Formula & Space group & Case & Theory & Remark & Result \\
\hline
(001)-oriented CaAuGa surface & C2/m, monoclinic & film 10.7 angstroms in thickness & DFT (r2SCAN) & - & average distance from each atom to its closest neighbor 2.730 Å; slab thickness d between the centres of the outermost atoms 8.653 Å; separation of the closest pair of atoms 2.529 Å \\
(110)-oriented MnIr$_{4}$ surface & I4/m, tetragonal & film 4.2 angstroms in thickness & DFT (r2SCAN) & not the ground state & average distance from each atom to its closest neighbor 2.546 Å; slab thickness d between the centres of the outermost atoms 2.992 Å; separation of the closest pair of atoms 2.544 Å \\
VPtSe3Te & Pm & sheet, 1 layer & r²SCAN+D3(BJ) & - & average distance from each atom to its closest neighbor 2.484 Å; thickness between the outermost atoms 3.315 Å; cell length a 3.650 Å; unit-cell parameter b 6.013 Å \\
(001)-oriented Ti$_{3}$MoRh surface & Cmcm, orthorhombic & film 4.4 angstroms in thickness & DFT (r2SCAN) & - & average distance from each atom to its closest neighbor 2.471 Å; slab thickness d between the centres of the outermost atoms 2.056 Å; separation of the closest pair of atoms 2.428 Å \\
(100)-oriented Sb$_{4}$SeTe$_{5}$ surface & Imm2, orthorhombic & film 6.5 angstroms in thickness & DFT (r2SCAN) & - & average distance from each atom to its closest neighbor 2.879 Å; slab thickness d between the centres of the outermost atoms 5.656 Å; separation of the closest pair of atoms 2.572 Å \\
VPd2NiGe2 & P21/m & (100) surface, 12.4 Å film & DFT (PBEsol) & - & average distance from each atom to its closest neighbor 2.477 Å; slab thickness d between the centres of the outermost atoms 10.22 Å; separation of the closest pair of atoms 2.366 Å \\
(001)-oriented alpha-thorium chloride surface & - & film 12.8 angstroms in thickness & hybrid DFT (HSE06) & - & average distance from each atom to its closest neighbor 2.687 Å; slab thickness d between the centres of the outermost atoms 12.68 Å; separation of the closest pair of atoms 2.541 Å \\
(100)-oriented LaIrAuGa$_{2}$ surface & P4/nmm, tetragonal & film 4.3 angstroms in thickness & DFT (r2SCAN) & - & average distance from each atom to its closest neighbor 2.565 Å; slab thickness d between the centres of the outermost atoms 2.734 Å; separation of the closest pair of atoms 2.464 Å \\
(11$\bar{2}$0)-oriented Sc$_{4}$Pt$_{2}$CuZn surface & R$\bar{3}$m, rhombohedral & film 11.5 angstroms in thickness & DFT (r2SCAN) & - & average distance from each atom to its closest neighbor 2.739 Å; slab thickness d between the centres of the outermost atoms 9.415 Å; separation of the closest pair of atoms 2.601 Å \\
(110)-oriented MgRh$_{2}$Al surface & P4/mmm, tetragonal & film 6.4 angstroms in thickness & DFT (r2SCAN) & - & average distance from each atom to its closest neighbor 2.551 Å; slab thickness d between the centres of the outermost atoms 4.577 Å; separation of the closest pair of atoms 2.487 Å \\
(010)-oriented KBr$_{2}$ surface & C2/m, monoclinic & film 7.4 angstroms in thickness & DFT (PBEsol) & - & average distance from each atom to its closest neighbor 2.859 Å; slab thickness d between the centres of the outermost atoms 5.361 Å; separation of the closest pair of atoms 2.534 Å \\
6H-plumbous iodide & - & two-dimensional structure, layer number N = 1 & r²SCAN+D3(BJ) & - & average distance from each atom to its closest neighbor 3.246 Å; thickness between the outermost atoms 3.765 Å; cell length a 4.580 Å \\
Ti6InSb2 & P-62m & (10-10) surface, 12.5 Å film & DFT (r2SCAN) & - & average distance from each atom to its closest neighbor 2.761 Å; slab thickness d between the centres of the outermost atoms 10.74 Å; separation of the closest pair of atoms 2.667 Å \\
iridium diphosphide (IrP$_{2}$) & P2$_{1}$/c, monoclinic & (010) face, film 11.6 angstroms in thickness & DFT (r2SCAN) & - & average distance from each atom to its closest neighbor 2.239 Å; slab thickness d between the centres of the outermost atoms 10.23 Å; separation of the closest pair of atoms 2.191 Å \\
(11$\bar{2}$0)-oriented Y$_{2}$PtTe surface & R$\bar{3}$m, rhombohedral & film 10.2 angstroms in thickness & DFT (r2SCAN) & - & average distance from each atom to its closest neighbor 2.830 Å; slab thickness d between the centres of the outermost atoms 8.796 Å; separation of the closest pair of atoms 2.668 Å \\
Sc2O2ClBr & Pmm2 & sheet, 1 layer & HSE06+D3 & - & average distance from each atom to its closest neighbor 2.246 Å; thickness between the outermost atoms 5.666 Å; cell length a 3.503 Å; unit-cell parameter b 3.949 Å \\